First-principles data

Tricarbonyl(trimethylenemethane)ruthenium adsorbed on a full inhibitor layer of butylamine (bound by BuNH2 → C4H11N*; 1.7 per nm²), less one molecule per cell, on amorphous Si3N4 film surface with NH2 and NH site densities of 4.3 and 4.3 nm⁻², respectively (simulation cell cross-section 1.16 nm²) was studied in r2SCAN+rVV10 (remark: one patch of a glass that a learned potential made; the slab has a lower form), where its shortest distance from the molecule's C to the surface's H equals 2.43 Å, its vertical distance of the precursor's Ru above the undisturbed layer's highest heavy atom equals -0.2 Å and its net molecular charge in the adsorbed state (Bader partitioning) equals -0.01 e.
Within r2SCAN+rVV10, 1-hexene adsorbed on amorphous SiO2 with 4.1×10¹⁴ OH/cm² (simulation cell cross-section 1.45 nm²) (remark: one patch of a glass that a learned potential made; the slab has a lower form) is found to have a shortest distance from the molecule's C to the surface's H of 2.10 Å and a net molecular charge in the adsorbed state (Bader partitioning) of 0.07 e.